crystal	symmetry	system	theory	remark	result
SrAg2Al3	P6/mmm	-	r2SCAN	-	magnetic moment 0.0 μB per atom
Sc₂SeS₂(1 0 0) surface	Fddd	-	r2SCAN	-	surface energy 0.5 J/m²
Al₃Ni₂Ba(3 1 0) surface	Cmcm	spin polarization neglected	r2SCAN	-	surface energy 1.2 J/m²
Y2SeS	R3m	-	r2SCAN	-	density 5.28 g/cm³; energy above competing phases -7 meV/atom; cohesive energy 5.58 eV/atom; states at Fermi level 0.12 per eV per atom
Co₃MnNb₂	P6₃/mmc	-	r2SCAN	-	density 8.75 g/cm³; energy above competing phases 119 meV/atom; cohesive energy 5.12 eV/atom; states at Fermi level 1.21 per eV per atom
Ru₅TaZr₂B₂(1 0 0) surface	P4/mbm	-	PET-MAD, on structures that it relaxed and DFT didn't	on the Zr side of (100), next to Ru and Zr	barrier to splitting adsorbed CO by a learned potential, which relaxed the structures 0.79 eV; transition-state energy for splitting CO by a learned potential, which relaxed the structures -1.97 eV; energy of CO's fragments side by side by a learned potential, which relaxed the structures -4.35 eV
SbSe2	C2/m	-	HSE06+D3	-	computed band gap 1.0 eV
Ta5Ga2C3	R-3m	(0001) surface, slab: large	RPBE	-	adsorption energy of CO by RPBE -2.174 eV
Zn₂SiO₄	I-42d	point defect N_O	the study of a defect (r2SCAN, against HSE06's band edges)	-	defect's formation energy in mid-gap, under the growth that favours it 2.17 eV
SnCdAg₂Te₂Se₂	Fmm2	-	r2SCAN+rVV10	-	density 5.89 g/cm³; energy above competing phases 49 meV/atom; cohesive energy 2.98 eV/atom
SnHf₃O₈(0 0 1) surface	P1	-	r2SCAN	-	surface energy 1.5 J/m²
ErAlF6	Fm-3m	(100) surface	band alignment in G0W0 (on r2SCAN's bands)	about 0.9 eV less on a face of like energy; 4f levels left out	ionisation energy by G0W0 14.81 eV; electron affinity by G0W0 at the most stable face 2.52 eV
Ti₄N(3 1 -1) surface	C2/m	-	r2SCAN	-	surface energy 2.1 J/m²
Sc2TaN3	Pnma	(010) surface	r2SCAN	-	adsorption energy of whole H2 in r2SCAN -0.10 eV
Nb₃FeNd₂Ca₂O₁₄	P2/c	-	r2SCAN+U	4f moments left out	magnetic moment 0.0 μB per atom
CrGaTeO₆(1 1 0) surface	P4₂nm	-	band alignment (HSE06, as a correction to r2SCAN+rVV10)	-	limiting barrier from GaAs by HSE06 -0.88 eV; barrier for holes from GaAs by HSE06 at the most stable face 2.93 eV; barrier for electrons from GaAs by HSE06 at the most stable face -0.88 eV